Simulation summary

Calculations on ordered Si₀.₅Ge₁.₅N₂O (space group P1, #1) with PBE yield a density of 4.048 g/cm³, a mean distance to the nearest neighbour of 1.748 Å, a lattice constant a of 5.425 Å, a lattice constant b of 5.443 Å, a lattice constant c of 5.744 Å and a mean distance from Ge to its 4 nearest neighbours of 1.830 Å.
With HSE06@PBE, we obtain for the (100) surface of GaAl2As3 (space group I-4m2) (8.0 Å film) a calculated band gap of 1.75 eV.
With PBEsol, we obtain for the (110) surface of BiTaO4 (space group I41/amd) (5.3 Å film) a mean distance to the nearest neighbour of 1.911 Å, a distance between the film's outermost nuclei of 4.496 Å and a shortest distance between two atoms of 1.813 Å.
Calculations on the Pt_Fe defect (next to 4 Co, 6 Fe and 4 Ni) in intermetallic Fe₃Co₂Ni (space group P4/mmm, #123) (8.33% Pt-doped) with PBEsol yield a density of states within about 0.4 eV of the Fermi level of 0.941 states/eV per atom, a spin polarisation near the Fermi level of -65.19 %, a net spin moment of the cell of 46.83 μB and a largest spin moment on one atom of 2.773 μB.